Compound  Symmetry  Functional  Result
Y3C  Immm  rev-vdW-DF2  ρ_calc 4.63 g/cm³; formation energy ΔEcp relative to the most competing phases 57 meV atom⁻¹; total DOS at the Fermi energy 1.39 per eV per atom
Ag16Cu8AuP7Se32  P1  r²SCAN  ρ_calc 5.85 g/cm³; formation energy ΔEcp relative to the most competing phases 34 meV atom⁻¹; cohesive energy Ec 3.04 eV per atom
BaCu2Ge  P63/mmc, no. 194  r²SCAN  ρ_calc 6.34 g/cm³; formation energy ΔEcp relative to the most competing phases 79 meV atom⁻¹; cohesive energy Ec 3.71 eV per atom; total DOS at the Fermi energy 0.38 per eV per atom
LiGeSbSe3  P3m1, no. 156  r²SCAN+rVV10  ρ_calc 5.32 g/cm³; formation energy ΔEcp relative to the most competing phases 47 meV atom⁻¹; cohesive energy Ec 3.29 eV per atom
MoRu6Ga5  Cmmm, no. 65  r²SCAN  ρ_calc 10.63 g/cm³; formation energy ΔEcp relative to the most competing phases -9 meV atom⁻¹; cohesive energy Ec 5.14 eV per atom; total DOS at the Fermi energy 0.49 per eV per atom
Ti5C4N  R-3m, no. 166  r²SCAN  ρ_calc 5.00 g/cm³; formation energy ΔEcp relative to the most competing phases 8 meV atom⁻¹; cohesive energy Ec 7.06 eV per atom; total DOS at the Fermi energy 0.20 per eV per atom
PbTiTeO6  P312, no. 149  r²SCAN  ρ_calc 6.27 g/cm³; formation energy ΔEcp relative to the most competing phases -23 meV atom⁻¹; cohesive energy Ec 4.91 eV per atom
CaMg3O4  Cmmm, no. 65  r²SCAN  ρ_calc 3.51 g/cm³; formation energy ΔEcp relative to the most competing phases 97 meV atom⁻¹; cohesive energy Ec 5.26 eV per atom
Hf4CoAg  F-43m, no. 216  PBEsol  ρ_calc 13.00 g/cm³; formation energy ΔEcp relative to the most competing phases 37 meV atom⁻¹; total DOS at the Fermi energy 1.22 per eV per atom
Ta2Ru3Sn2  R3m, no. 160  r²SCAN  ρ_calc 12.28 g/cm³; formation energy ΔEcp relative to the most competing phases -63 meV atom⁻¹; cohesive energy Ec 6.26 eV per atom
NaCa2Ge3O8(OH)  P-1, no. 2  r²SCAN  ρ_calc 3.73 g/cm³; formation energy ΔEcp relative to the most competing phases -14 meV atom⁻¹; cohesive energy Ec 5.04 eV per atom
PdSiSe3  C2/m, no. 12  r²SCAN+rVV10  ρ_calc 5.17 g/cm³; formation energy ΔEcp relative to the most competing phases -1 meV atom⁻¹; cohesive energy Ec 3.93 eV per atom